First-principles data

According to r²SCAN+rVV10, polar orthorhombic (Pca21) ZrO2 with La on 6.25% of the cation sites and Nb on 6.25% of the cation sites ((001) film at 0% biaxial strain, one quasi-random Zr28La2Nb2O64 cell) has an average bond length of Nb of 2.039 angstrom.